Calculated properties

formula; case; functional; remark; result
hexagonal boron nitride; complex formed by Si replacing B and antisite B on the N sublattice (SiB–BN), at the measured lattice, charge -1, atom: N with 2 B at 1.42 to 1.44 Å and 1 Si at 1.69 Å, 1.7 Å from the defect; PBEsol ΔSCF on r²SCAN geometries; such values missed their lab check; N 1s BE shift vs. pristine crystal -1.16 eV
Si3N4 on Si(001); "N atom (bonded to 3 Si at 1.71 to 1.83 Å; 3.1 Å from the defect's centre; 0.4 Å into the Si from the interface) at an N vacancy with added 2 F (charge +1; 0.2 Å into the Si from the interface) in a stack"; r²SCAN ΔSCF on HSE06 geometries; "atoms' shifts narrowly missed their lab check; one small model of the interface"; N 1s chemical shift relative to the same atom in the absence of the defect 0.54 eV
OH/H-terminated Si(100)-(2×1) (one of each per dimer, all OH on the same side of the dimer row); "N atom (in C3HCoNO4; bonded to H, O and Co, and to Si of the surface) of reacted Co(CO)3(NO) (turned into C3HCoNO4 (with H from the slab, on Si)), adsorbed at an areal density of 0.85/nm²"; HSE06 ΔSCF on r²SCAN+rVV10 geometries; "not checked against measurements; the surface is metastable, as it has a lower form; other products may be lower; less sure, as electrons probably drifted into a level that the hole pulls down"; ΔEB(N 1s) referenced to gas-phase Co(CO)3(NO) (N bonded to O and Co) -3.98 eV
TiSi2(001) (Strukturbericht C54, clean surface); N atom (bonded to 2 C and W, and to Ti of the surface) of intact adsorbed W(NtBu)2(NMe2)2, adsorbed at an areal density of 0.64/nm²; r²SCAN ΔSCF on r²SCAN+rVV10 geometries; "not checked against measurements; the thin slab distorts; the surface is metastable, as it has a lower form; partly dissociated, with a bond stretched by over 18%; a bond of the surface opens"; "core-level N 1s binding-energy shift (relative to N bonded to 2 C and W in gaseous W(NtBu)2(NMe2)2, after adding the adsorbate-free surface's work function) -1.61 eV; initial-state part of the N 1s shift (relative to N bonded to 2 C and W in gaseous W(NtBu)2(NMe2)2, after adding the adsorbate-free surface's work function) 0.35 eV; final-state (screening) part of the N 1s shift (relative to N bonded to 2 C and W in gaseous W(NtBu)2(NMe2)2, after adding the adsorbate-free surface's work function) -1.96 eV"
clean monoclinic HfO2(-111) surface; "N atom (in C2H6N; bonded to 2 C, and to Hf of the surface; N-C 1.47 Å, N-surface Hf 2.14 Å) of the adsorbed product of the step Hf(NMe2)3* → Hf(NMe2)2* + NMe2* (earlier: Hf(NMe2)4 dissociates at its bond to NMe2), adsorbed at an areal density of 0.76/nm²"; HSE06 ΔSCF on r²SCAN+rVV10 geometries; "not checked against measurements; the product may have lower forms"; N 1s core-electron binding energy shift (ΔCEBE) relative to N coordinated by 2 C and one Hf in the free TDMAH molecule 0.03 eV
hydroxylated α-Al2O3 (0001) facet with bridge-bonded OH at a surface concentration of 15.3/nm²; "N atom (in a molecule with no bond to the surface; bonded to 2 C and W; one of 2 alike) of intact adsorbed W(NtBu)2(NMe2)2, adsorbed at an areal density of 0.73/nm²"; HSE06 ΔSCF on r²SCAN+rVV10 geometries; not checked against measurements; N 1s chemical shift referenced to N bonded to 2 C and W in gaseous bis(tert-butylimido)bis(dimethylamido)tungsten -0.71 eV
bare GaN(10-10); "N atom (in H3N2; bonded to 2 H and N, and to Ga of the surface; donating an H bond to N) of the adsorbed product of the step N2H4 → NHNH2* + H* (N2H4 dissociates at a bond to H), coverage 1.01 per nm²"; PBEsol ΔSCF on r²SCAN+rVV10 geometries; "not checked against measurements; the product may have lower forms"; N 1s core-electron binding energy shift (ΔCEBE) relative to N bound to 2 H and N in an isolated N2H4 molecule -0.25 eV
pristine W(110); "N atom (in C4H12N2Ti; bonded to 2 C and Ti, and to W of the surface) of the adsorbed product of the step Ti(NMe2)3* → Ti(NMe2)2* + NMe2* (earlier: Ti(NMe2)4 dissociates at its bond to NMe2), adsorbed at an areal density of 0.88/nm²"; PBEsol ΔSCF on r²SCAN+rVV10 geometries; "not checked against measurements; the product may have lower forms"; N 1s binding energy shift with respect to N bound to 2 C and one Ti in gas-phase TDMAT (work function of the adsorbate-free surface added) 0.57 eV
beta-Ga2O3 (010) (clean surface); N atom (bonded to 2 C and Si, and to Ga of the surface) of intact adsorbed SiMe3(NMe2), adsorbed at an areal density of 0.73/nm²; HSE06 ΔSCF on r²SCAN+rVV10 geometries; "not checked against measurements; the surface is metastable, as it has a lower form"; XPS chemical shift of N 1s with respect to N bonded to 2 C and one Si in gaseous (dimethylamino)trimethylsilane 1.90 eV
bare Ge(100) slab with p(2×2) dimer buckling; "N atom (in C6H18N3Ti; bonded to 2 C and Ti; one of 2 alike) of the adsorbed product of the step Ti(NMe2)4 → Ti(NMe2)3* + NMe2*, adsorbed at an areal density of 0.78/nm²"; HSE06 ΔSCF on r²SCAN+rVV10 geometries; "not checked against measurements; the product may have lower forms"; N 1s binding energy shift relative to N bonded to 2 C and Ti in gas-phase TDMAT 0.24 eV
clean (10-10)-oriented AlN surface; "N atom (in C2H6N; bonded to H and 2 C, and to Al of the surface) of reacted Sn(NMe2)4 (split into C4H12N2Sn (on Al and N), C2H6N (on Al and N) and C2H6N (on Al)), adsorbed at an areal density of 0.59/nm²"; HSE06 ΔSCF on r²SCAN+rVV10 geometries; "not checked against measurements; other products may be lower"; nitrogen 1s binding energy minus that of nitrogen bonded to 2 carbon atoms and one tin atom in gaseous Sn(NMe2)4 1.92 eV
GaN capped with Si3N4 on its polar surfaces; "N atom (bonded to 3 Si at 1.74 to 1.87 Å; 3.5 Å from the defect's centre; 3.7 Å into the amorphous Si3N4 from the interface at the Ga face (0001) of GaN) at an N vacancy (charge -1; 5.3 Å into the amorphous Si3N4 from the interface at the N face (000-1) of GaN) in a stack"; r²SCAN ΔSCF on HSE06 geometries; "atoms' shifts narrowly missed their lab check; one small model of the interface"; N 1s chemical shift relative to the same atom in the absence of the defect -0.35 eV
pseudomorphic Al0.25Ga0.75N on GaN(0001); "N atom (bonded to 1 H at 1.00 Å and 3 Ga at 1.95 to 1.96 Å; bonded to the added H; 3.8 Å into the GaN from the interface at the N face (000-1) of GaN) at interstitial H (charge +1; 2.8 Å into the GaN from the interface at the N face (000-1) of GaN) in a stack"; r²SCAN ΔSCF on HSE06 geometries; "atoms' shifts narrowly missed their lab check; one small model of the interface; the alloy is an ordered stand-in"; N 1s BE shift (reference: mean line position inside defect-free GaN) 1.23 eV
α-cristobalite SiO2(101) surface with 4.9 single silanol groups per nm²; "N atom (bonded to 2 C and Mg; accepting an H bond from O; one of 4 alike) of intact adsorbed bis(N,N'-diisopropylacetamidinato)magnesium, adsorbed at an areal density of 0.61/nm²"; HSE06 ΔSCF on r²SCAN+rVV10 geometries; "not checked against measurements; at best metastable, as a reacted form is lower"; core-level N 1s binding-energy shift (relative to N bonded to 2 C and Mg in gaseous Mg(iPr-amd)2) 0.47 eV
pristine Cu(100); N atom (bonded to 5 Cu of the surface) of adsorbed atomic N, adsorbed at an areal density of 0.99/nm²; PBEsol ΔSCF on r²SCAN+rVV10 geometries; not checked against measurements; EB(N 1s) + Φ(adsorbate-free surface) − EB(N 1s of N bonded to 3 H in gas-phase NH3) -4.12 eV
Si0.5Ge0.5(100) passivated with OH on the Si end and H on the Ge end of every dimer, switching sides from one dimer to the next in the row; "N atom (in C8H26N4Sn; bonded to 2 C and Sn; accepting an H bond from O) of reacted Sn(NMe2)4 (turned into C8H26N4Sn (with H2 from the slab, on Ge)), adsorbed at an areal density of 0.82/nm²"; r²SCAN ΔSCF on r²SCAN+rVV10 geometries; "not checked against measurements; one random arrangement of the alloy; other products may be lower"; "nitrogen 1s binding energy minus that of nitrogen bonded to 2 carbon atoms and one tin atom in gaseous Sn(NMe2)4 -0.46 eV; N 1s XPS binding energy shift due to initial-state effects, relative to N attached to 2 C and Sn in tetrakis(dimethylamino)tin (TDMASn) vapor 0.94 eV; final-state contribution to the N 1s core-level shift vs. N bonded to 2 C and Sn in gas-phase Sn(NMe2)4 -1.40 eV"
pristine Pd(111); "N atom (bonded to 2 C and Hf; one of 2 alike) of intact adsorbed Hf(NMe2)4, adsorbed at an areal density of 0.95/nm²"; r²SCAN ΔSCF on r²SCAN+rVV10 geometries; not checked against measurements; "work-function-corrected N 1s BE shift (adsorbate-free surface Φ added) relative to N bonded to 2 C and Hf in gas-phase TDMAHf -0.18 eV; initial-state N 1s CLS (ref.: N bonded to 2 C and Hf in gas-phase TDMAHf, work function Φ of the adsorbate-free surface added) 1.60 eV; final-state (screening) part of the N 1s shift (relative to N bonded to 2 C and Hf in gaseous Hf(NMe2)4, after adding the adsorbate-free surface's work function) -1.78 eV"
Al2O3/Al0.25Ga0.75N(0001) stack; "N atom (bonded to 2 Ga at 1.87 to 1.98 Å and 2 Al at 1.92 to 1.94 Å; 3.3 Å from the defect's centre; 4.1 Å into the Al0.25Ga0.75N from the interface at the Ga face (0001) of Al0.25Ga0.75N) at an N vacancy (charge +3; 4.0 Å into the Al0.25Ga0.75N from the interface at the Ga face (0001) of Al0.25Ga0.75N) in a stack"; HSE06 ΔSCF; "atoms' shifts narrowly missed their lab check; one small model of the interface; the glass has partly ordered"; N 1s chemical shift relative to the same atom in the absence of the defect 1.43 eV
pristine Al(111); "N atom (in C6H18N3Sn; bonded to 2 C and Sn, and to Al of the surface; one of 2 alike) of reacted Sn(NMe2)4 (split into C6H18N3Sn (on Al) and C2H6N (on Al)), adsorbed at an areal density of 0.91/nm²"; PBEsol ΔSCF on r²SCAN+rVV10 geometries; "not checked against measurements; other products may be lower"; Fermi-referenced nitrogen 1s binding energy plus the adsorbate-free surface's work function, minus the 1s binding energy of nitrogen bonded to 2 C and Sn in gaseous Sn(NMe2)4 -1.19 eV
beta-silicon nitride; complex formed by Ti replacing Si and Ge replacing Si (TiSi–GeSi), charge 0, atom: N with 1 Si at 1.71 Å, 1 Ge at 1.82 Å and 1 Ti at 1.87 Å, 1.8 Å from the defect; HSE06 ΔSCF on r²SCAN geometries; such values missed their lab check; "nitrogen 1s core-electron binding energy minus its value at the same site in the defect-free lattice -0.40 eV; ΔEB(N 1s) relative to the perfect-crystal N site average -0.30 eV"
bare anatase TiO2(101); "N atom (bonded to 2 C and Si, and to Ti of the surface; one of 2 alike) of intact adsorbed SiMe2(NMe2)2, coverage 0.86 per nm²"; r²SCAN ΔSCF on r²SCAN+rVV10 geometries; not checked against measurements; "nitrogen 1s core-level shift (CLS) vs. the N atom with 2 C and one Si as nearest neighbours in the free SiMe2(NMe2)2 molecule 0.96 eV; initial-state N 1s CLS (ref.: N bonded to 2 C and Si in gas-phase BDMADMS) 2.50 eV; N 1s core-level shift due to final-state relaxation (reference: nitrogen attached to 2 C and one Si in an isolated SiMe2(NMe2)2 molecule) -1.54 eV"
gaseous ethylamine (EtNH2); N atom (bonded to 2 H and C), isolated molecule; CCSD(T) with a fixed core hole on r²SCAN+rVV10 geometries; -; EB(N 1s) − EB(N 1s of N bonded to 3 H in gas-phase NH3) -0.61 eV
bare NiSi(010), in the setting Pnma, whose b is the shortest axis; N atom (bonded to 2 C and Ta, and to Si of the surface) of intact adsorbed Ta(NtBu)(NEt2)3, coverage 0.44 per nm²; RPBE ΔSCF on r²SCAN+rVV10 geometries; "not checked against measurements; the thin slab distorts; the surface is metastable, as it has a lower form"; core-level N 1s binding-energy shift (relative to N bonded to 2 C and Ta in gaseous Ta(NtBu)(NEt2)3, after adding the adsorbate-free surface's work function) 1.05 eV
amorphous InGaZnO4 with 6.9 OH per nm²; "N atom (in C2H7NSi; bonded to 2 C and Si; accepting an H bond from O) of the adsorbed product of the step O-H* + O-SiH(NMe2)2* → (O)2SiH(NMe2)* + HNMe2 (earlier: SiH(NMe2)3 binds at O-H and loses NMe2 as HNMe2), coverage 0.86 per nm²"; r²SCAN ΔSCF on r²SCAN+rVV10 geometries; "not checked against measurements; one small patch, and a learned potential made the glass; the surface is metastable, as it has a lower form; the product may have lower forms"; "N 1s core-level shift (CLS) referenced to N with 2 C and one Si as bonded neighbors in the free tris(dimethylamino)silane (3DMAS) molecule -0.65 eV; ΔBE_initial(N 1s) vs. N bonded to 2 C and Si in SiH(NMe2)3(g) 0.35 eV; final-state effect in the N 1s core-level binding energy shift with respect to N coordinated to 2 C and Si in gas-phase 3DMAS -1.00 eV"